Simulation summary

Task: estimate the HSE06 ΔSCF on r2SCAN geometries result for an In atom (neighbours O at 2.16, 2.19, 2.20, 2.21 and 2.24 Å; H at 1.89 Å; nearest metal Ga at 3.09 Å; 1.89 Å from the defect) at interstitial H (charge -1; as H on metal; nearest metals In at 1.9 Å, In at 2.0 Å, Ga at 2.7 Å, Ga at 2.8 Å and Zn at 3.0 Å) in a-InGaZnO₄ model prepared by cooling at 3 K/ps (remark: not checked against measurements; a learned potential made the glass; usually not the lowest form at this charge; without the cell's charged background, about 0.2 eV higher per unit of positive charge).
Answer: XPS chemical shift ΔEb of the In 3d level relative to its mean in the defect-free film -0.25 eV

Q: What does LAK ΔSCF on r2SCAN geometries give for an In atom (neighbours O at 2.11, 2.12, 2.17, 2.20, 2.25 and 2.54 Å; nearest metal In at 3.21 Å; 2.58 Å from the defect) at interstitial H (charge +1; as a hydroxyl; nearest metals In at 2.6 Å, In at 2.6 Å, In at 2.6 Å, In at 3.1 Å and In at 3.5 Å) in am-In₂O₃ (remark: not checked against measurements; a learned potential made the glass; without the cell's charged background, about 0.2 eV higher per unit of positive charge)?
A: The XPS chemical shift ΔEb of the In 3d level relative to its mean in the defect-free film is 0.35 eV.